- tetragonal Si (space group I4₁/amd, tetragonal), neutral H interstitial defect, under +1% of biaxial strain in the (001) plane, 32-atom cell: DFT-PBE maximum atomic displacement in the host lattice 0.435 Å
- B1 ZnO, neutral H interstitial defect, 32-atom cell: DFT-PBE maximum atomic displacement in the host lattice 0.284 Å
- cubic YHg (space group Pm-3m, cubic), neutral native Hg interstitial, 32-atom cell: DFT (r2SCAN) maximum atomic displacement in the host lattice 1.288 Å
- monoclinic W₂MoS₆ (space group Cm, monoclinic), neutral H interstitial defect, 36-atom cell: rVV10 maximum atomic displacement in the host lattice 0.043 Å
- trigonal InAlN₂ (space group P3m1, trigonal), neutral Li interstitial defect, 36-atom cell: DFT (r2SCAN) maximum atomic displacement in the host lattice 0.104 Å
- HfGeSi2O8 (space group C2), neutral O vacancy (3-fold site), 24-atom cell: DFT-PBEsol maximum atomic displacement in the host lattice 0.699 Å
- trigonal TiSn₂Se₆ (space group P-3m1, trigonal), neutral Li interstitial defect, 36-atom cell: PBE+D3(BJ) maximum atomic displacement in the host lattice 0.168 Å
- W2MoN3 (space group P-6m2), neutral B interstitial, under +2% of biaxial strain in the (0001) plane, 24-atom cell: DFT-PBEsol maximum atomic displacement in the host lattice 1.648 Å
- trigonal Se (space group P3₁21, trigonal), neutral native Se interstitial, 27-atom cell: DFT-PBEsol maximum atomic displacement in the host lattice 1.355 Å
- orthorhombic TiSi (space group Cmmm, orthorhombic), neutral H interstitial defect, 32-atom cell: DFT (r2SCAN) maximum atomic displacement in the host lattice 0.379 Å
- triclinic In₄GaAlP₆ (space group P1, triclinic), neutral H interstitial defect, 36-atom cell: DFT-PBEsol maximum atomic displacement in the host lattice 0.500 Å
- rhombohedral LiNO₃ (space group R-3c, rhombohedral), neutral native O interstitial, 30-atom cell: DFT (r2SCAN) maximum atomic displacement in the host lattice 0.390 Å
- 2H-MoS2 (space group P63/mmc), neutral Li interstitial, 24-atom cell: rev-vdW-DF2 maximum atomic displacement in the host lattice 0.939 Å
- MnFeV2O7 (space group C2), neutral O vacancy (site 4 of 4), 33-atom cell: DFT-PBE maximum atomic displacement in the host lattice 0.616 Å
- trigonal In₂GaB₃N₃P₃ (space group P31m, trigonal), neutral native B interstitial, 36-atom cell: DFT-PBE maximum atomic displacement in the host lattice 0.734 Å
- rhombohedral AlBN₂ (space group R3m, rhombohedral), neutral N vacancy defect (next to 1 B), 28-atom cell: DFT (r2SCAN) maximum atomic displacement in the host lattice 0.553 Å